At the PBE0-D3(BJ)//ωB97X-D3(BJ) level, the gas-phase protolysis Ir(CH2CHCHCH2)Cp + HCl → Ir(CH2CHCHCH2)Cl + CpH (remark: the same calculation in ωB97M-V missed its lab check on transition metals' reaction enthalpies) shows a ΔH<sub>rxn</sub> at 298 K of 108.1 kJ/mol.
According to r²SCAN-D4//ωB97X-D3(BJ), the gas-phase conversion of Ru(trimethylenemethane)(CO)<sub>2</sub> to RuH(SiH<sub>3</sub>)(trimethylenemethane)(CO)<sub>2</sub> by oxidative addition of SiH<sub>4</sub> (tmm: trimethylenemethane) (remark: the same calculation in ωB97M-V missed its lab check on transition metals' reaction enthalpies; a species has a lower, rearranged form; the bond is only partly broken in the product) has a ΔH<sub>rxn</sub> at 298 K of -110.8 kJ/mol.
According to ωB97M-V//ωB97X-D3(BJ), the gas-phase protolysis WOCl3F + HF → WOCl2F2 + HCl (remark: this method missed its lab check on transition metals' reaction enthalpies) has a ΔH<sub>rxn</sub> at 298 K of -31.1 kJ/mol, a ΔG of reaction at 100 °C and 1 bar of -29.9 kJ/mol, a ΔG of reaction at 200 °C and 1 bar of -29.5 kJ/mol, a ΔG of reaction at 300 °C and 1 bar of -29.2 kJ/mol and a ΔG of reaction at 400 °C and 1 bar of -28.8 kJ/mol.
According to r²SCAN-D4//ωB97X-D3(BJ), the addition WO<sub>2</sub>Cl<sub>2</sub>(g) + HCOOH(g) → WO(HCOO)(OH)Cl<sub>2</sub>(g) (remark: not checked against measurements) has a ΔH<sub>rxn</sub> at 298 K of -52.9 kJ/mol.
According to ωB97M-V//ωB97X-D3(BJ), the gas-phase protolysis WO2Cl2 + HBr → WO2BrCl + HCl (remark: this method missed its lab check on transition metals' reaction enthalpies) has a ΔH<sub>rxn</sub> at 298 K of -1.3 kJ/mol, a ΔG of reaction at 100 °C and 1 bar of -3.0 kJ/mol, a ΔG of reaction at 200 °C and 1 bar of -3.4 kJ/mol, a ΔG of reaction at 300 °C and 1 bar of -3.7 kJ/mol and a ΔG of reaction at 400 °C and 1 bar of -4.1 kJ/mol.
At the PBE0-D3(BJ)//ωB97X-D3(BJ) (ωB97X-V for some structures) level, the gas-phase oxidative addition Ru(C6H6) + HBr → RuH(C6H6)Br (remark: the same calculation in ωB97M-V missed its lab check on transition metals' reaction enthalpies) shows a ΔH<sub>rxn</sub> at 298 K of -243.2 kJ/mol.
According to PW6B95-D3(BJ)//ωB97X-D3(BJ), the protonolysis reaction Ga(C<sub>2</sub>H<sub>5</sub>)<sub>3</sub>(g) + CH<sub>3</sub>SH(g) → Ga(C<sub>2</sub>H<sub>5</sub>)<sub>2</sub>(CH<sub>3</sub>S)(g) + C<sub>2</sub>H<sub>6</sub>(g) has a ΔH<sub>rxn</sub> at 298 K of -121.5 kJ/mol.
At the PW6B95-D3(BJ)//ωB97X-D3(BJ) level, the gas-phase abstraction Pt(CH3)2(cod) + F → Pt(cyclo[CH2CH2CHCHCH2CHCHCH])(CH3)2 + HF (cod: 1,5-cyclooctadiene) (remark: the same calculation in ωB97M-V missed its lab check on transition metals' reaction enthalpies) shows a ΔH<sub>rxn</sub> at 298 K of -195.2 kJ/mol.
At the PBE0-D3(BJ)//ωB97X-D3(BJ) level, the gas-phase oxidative addition Rh(C2H4)Cp + Cl2 → Rh(C2H4)CpCl2 (remark: the same calculation in ωB97M-V missed its lab check on transition metals' reaction enthalpies) shows a ΔH<sub>rxn</sub> at 298 K of -308.9 kJ/mol.
At the r²SCAN-D4//ωB97X-D3(BJ) level, the gas-phase oxidative addition Ir(Me-amd)(CO) + SiH2Cl2 → IrH(Me-amd)(SiHCl2)(CO) (Me-amd: N,N'-dimethylacetamidinate) (remark: the same calculation in ωB97M-V missed its lab check on transition metals' reaction enthalpies) shows a ΔH<sub>rxn</sub> at 298 K of -277.6 kJ/mol.
At the PW6B95-D3(BJ)//ωB97X-D3(BJ) level, the protonolysis reaction SiH<sub>2</sub>IN(CH<sub>3</sub>)<sub>2</sub>(g) + HI(g) → SiHI<sub>2</sub>N(CH<sub>3</sub>)<sub>2</sub>(g) + H<sub>2</sub>(g) shows a ΔH<sub>rxn</sub> at 298 K of -71.5 kJ/mol.
At the r²SCAN-D4//ωB97X-D3(BJ) level, the gas-phase reaction Hf(CH3O)(MeCp)2(CH3) + cyclo[OSiH2OSiH2] → Hf(OSiH2OSiH2(cyclo[C(CH3)CHCHCHCH]))(CH3O)(MeCp)(CH3) (second reactant: a molecular model of a siloxane ring of two Si; surface modeled: silica) (remark: not checked against measurements) shows a ΔH<sub>rxn</sub> at 298 K of -77.0 kJ/mol.
According to PBE0-D3(BJ)//ωB97X-D3(BJ), the gas-phase reaction between Cu(acac)2 and SiH<sub>2</sub>I<sub>2</sub> that forms Cu(acac)I and SiH<sub>2</sub>IOC(CH<sub>3</sub>)(CHC(CH<sub>3</sub>)(O)) (acac: acetylacetonate) (remark: not checked against measurements) has a ΔH<sub>rxn</sub> at 298 K of -8.1 kJ/mol.
At the r²SCAN-D4//ωB97X-D3(BJ) level, the protonolysis reaction Ta(CH<sub>3</sub>)<sub>3</sub>Cl<sub>2</sub>(g) + HI(g) → Ta(CH<sub>3</sub>)<sub>3</sub>ClI(g) + HCl(g) (remark: the same calculation in ωB97M-V missed its lab check on transition metals' reaction enthalpies) shows a ΔH<sub>rxn</sub> at 298 K of 26.9 kJ/mol.
According to PW6B95-D3(BJ)//ωB97X-D3(BJ), the protonolysis reaction Si(OCH<sub>3</sub>)(OH)<sub>3</sub>(g) + H<sub>2</sub>O(g) → Si(OH)<sub>4</sub>(g) + CH<sub>3</sub>OH(g) has a ΔH<sub>rxn</sub> at 298 K of 2.2 kJ/mol.
According to PW6B95-D3(BJ)//ωB97X-D3(BJ), the vapor-phase ligand metathesis of WBr5 with BCl3 giving WBr4Cl and BBrCl2 (remark: not checked against measurements; strong spin-orbit coupling is left out) has a ΔH<sub>rxn</sub> at 298 K of 13.9 kJ/mol.
According to PBE0-D3(BJ)//ωB97X-D3(BJ), the gas-phase protolysis NiCl2 + HI → NiClI + HCl (remark: the same calculation in ωB97M-V missed its lab check on transition metals' reaction enthalpies) has a ΔH<sub>rxn</sub> at 298 K of -21.4 kJ/mol.
According to PW6B95-D3(BJ)//ωB97X-D3(BJ) (ωB97X-V for some structures), the gas-phase ligand exchange Ru(Me-amd)2(CO)2 + SiH(CH3)3 → RuH(Me-amd)(CO)2 + Si(CH3)3(N(C(CH3)(NCH3))(CH3)) (Me-amd: N,N'-dimethylacetamidinate) (remark: not checked against measurements) has a ΔH<sub>rxn</sub> at 298 K of 12.3 kJ/mol.
According to PW6B95-D3(BJ)//ωB97X-D3(BJ), the protonolysis reaction InF<sub>3</sub>(g) + CH<sub>3</sub>SH(g) → In(CH<sub>3</sub>S)F<sub>2</sub>(g) + HF(g) has a ΔH<sub>rxn</sub> at 298 K of -49.1 kJ/mol.
At the CCSD(T)//ωB97X-D3(BJ) level, gas-phase ligand exchange between ReF<sub>6</sub> and AlH(CH<sub>3</sub>)<sub>2</sub> to form ReHF<sub>5</sub> and Al(CH<sub>3</sub>)<sub>2</sub>F (remark: not checked against measurements; strong spin-orbit coupling is left out) shows a ΔH<sub>rxn</sub> at 298 K of -124.8 kJ/mol.
At the r²SCAN+rVV10//PBE0-D3(BJ) level, the gas-phase reaction cyclo[C(CHCHO)CHCHCHCH] → cyclo[C(CHCO)CHCHCHCH] + H shows an enthalpy of reaction at 298 K of 283.5 kJ/mol.
At the r²SCAN-D4//ωB97X-D3(BJ) level, the reaction of GaF<sub>3</sub> with Si<sub>2</sub>Cl<sub>6</sub> to form Ga(SiCl<sub>3</sub>)F<sub>2</sub> and SiCl<sub>3</sub>F in the gas phase (remark: not checked against measurements) shows a ΔH<sub>rxn</sub> at 298 K of -97.4 kJ/mol.
At the PW6B95-D3(BJ)//ωB97X-D3(BJ) level, the gas-phase ligand exchange TiHCpCl2 + SiH4 → TiH2CpCl + SiH3Cl (remark: not checked against measurements) shows a ΔH<sub>rxn</sub> at 298 K of 108.3 kJ/mol.
According to r²SCAN-D4//ωB97X-D3(BJ), gas-phase ligand exchange between Co(CH<sub>2</sub>CHCH<sub>2</sub>)(CO)<sub>3</sub> and SiCl<sub>4</sub> to form CoCl(CO)<sub>3</sub> and SiCl<sub>3</sub>CH<sub>2</sub>CHCH<sub>2</sub> (remark: not checked against measurements) has a ΔH<sub>rxn</sub> at 298 K of 65.8 kJ/mol.